CmBO$_{3}$ (P2$_{1}$/m, no. 11) was studied in r²SCAN+rVV10, where its theoretical density equals 8.53 g/cc, its E$_{compound}$ − E$_{competing}$ phases equals 27 meV per atom and its atomisation energy per atom equals 7.00 eV atom⁻¹.
Within r²SCAN, LaCu$_{4}$Al$_{4}$ (Cmcm, no. 63) (no spin) is found to have a theoretical density of 5.50 g/cc, an atomisation energy per atom of 4.06 eV atom⁻¹ and an electronic density of states at the Fermi level N(E$_{F}$) of 0.31 per eV per atom.
Within r²SCAN, Ca$_{2}$Mn$_{5}$Sn$_{3}$ (I4/mmm, no. 139) is found to have a theoretical density of 5.42 g/cc, an atomisation energy per atom of 3.32 eV atom⁻¹ and an electronic density of states at the Fermi level N(E$_{F}$) of 0.546 per eV per atom.
Within r²SCAN+D4, C$_{5}$H$_{4}$OS$_{2}$ (P2$_{1}$, no. 4) is found to have a theoretical density of 1.58 g/cc and an E$_{compound}$ − E$_{competing}$ phases of 288 meV per atom.
K$_{2}$LiCoH$_{6}$ (Fm$\bar{3}$m, no. 225) was studied in GGA-PBEsol, where its theoretical density equals 2.28 g/cc.
Within r²SCAN, double perovskite La$_{2}$MnFeO$_{6}$ (P2$_{1}$/c, no. 14) is found to have a theoretical density of 6.65 g/cc, an E$_{compound}$ − E$_{competing}$ phases of 22 meV per atom and an atomisation energy per atom of 6.16 eV atom⁻¹.
Sr2ZrCl8 (P21/c) was studied in r²SCAN+rVV10, where its theoretical density equals 3.07 g/cc, its E$_{compound}$ − E$_{competing}$ phases equals 24 meV per atom and its atomisation energy per atom equals 4.41 eV atom⁻¹.
Within r²SCAN, Li$_{6}$NiN$_{3}$ (P2, no. 3) is found to have a theoretical density of 2.04 g/cc and an atomisation energy per atom of 3.16 eV atom⁻¹.